DFT results

## Cu [Fm-3m], (110) surface, ending in half a plane of Cu over Cu
r²SCAN results
surface energy: 1.86 J/m^2
measured: Cu (Fm-3m): mean surface energy 1.73 J/m² (at high temperature, in vacuum or inert gas, zero creep)

## Zr5Ti7O24 [No. 7], Ti-site vacancy (V_Ti), 2a site at x = 0.35, y = 0.08, z = 0.75, growth conditions giving the lowest defect formation energy
r²SCAN with HSE06 band edges results
E_form (EF at midgap): 3.60 eV

## C28H28Br2Cd2N4O10 [No. 2], (101) slab, terminated by half a plane of H, with H, O, H, half a plane of H and 2 H beneath, from the bulk band edges
HSE06 results
ionization potential (IP): 6.27 eV

## Ba2CaF6 [Immm], (001) surface, ending in Ba over 2 F
r²SCAN results
surface energy: 0.53 J/m^2